r2SCAN, of the electrons alone, at long wavelengths run on Cs2K7O3I3 in P4/mmm finished: refractive index = 1.742, birefringence = 0.042
r2SCAN, of the electrons alone, at long wavelengths run on Mn7CuSi13 in Cc finished: refractive index = 5.092, birefringence = 0.459
PBEsol, of the electrons alone, at long wavelengths run on monoclinic LiMgF₃ in P2₁/c finished: refractive index = 1.428, birefringence = 0.000
r2SCAN, of the electrons alone, at long wavelengths run on orthorhombic TlNbWO₆ in Ima2 finished: refractive index = 2.230, birefringence = 0.193
r2SCAN, of the electrons alone, at long wavelengths run on monoclinic PbHgP₂Se₆ in Pc finished: refractive index = 2.964, birefringence = 0.093
r2SCAN, of the electrons alone run on monoclinic Na₂LiF₃ in C2/m finished: refractive index = 1.366, birefringence = 0.000
r2SCAN, of the electrons alone, at long wavelengths run on orthorhombic Bi₂O₂(TeO₃) in Aem2 finished: refractive index = 2.240, birefringence = 0.073 [observed: refractive index 2.35 (smirnite, at 589 nm, least principal value)]
PBEsol, of the electrons alone, at long wavelengths run on tetragonal LiYO₂ finished: refractive index = 1.959, birefringence = 0.015
r2SCAN, of the electrons alone, at long wavelengths run on Pr4O4Se3 in Amm2 finished: refractive index = 2.677, birefringence = 1.116
r2SCAN, of the electrons alone, at long wavelengths run on orthorhombic B₂O₃ in Fdd2 finished: refractive index = 1.561, birefringence = 0.184 [observed: B2O3 (amorphous): refractive index 1.485 (at 589 nm); B2O3 (hexagonal, P3121): size of the birefringence 0.033]
r2SCAN, of the electrons alone, at long wavelengths run on monoclinic RbTlWO₄ in C2/m finished: refractive index = 1.775, birefringence = 0.115
r2SCAN, of the electrons alone, at long wavelengths run on orthorhombic KHoTi₂O₆ in Cmmm finished: refractive index = 2.380, birefringence = 0.042
r2SCAN, of the electrons alone, at long wavelengths run on HgSnF6 in R-3 finished: refractive index = 1.566, birefringence = 0.035
r2SCAN, of the electrons alone, at long wavelengths run on rhombohedral LiAsF₆ in R3̄ finished: refractive index = 1.411, birefringence = 0.000
PBEsol, of the electrons alone run on SnOsS in Pmn21 finished: refractive index = 4.578, birefringence = 0.485
r2SCAN, of the electrons alone, at long wavelengths run on Ba2Sc2O5 in Pbam finished: refractive index = 2.030, birefringence = 0.023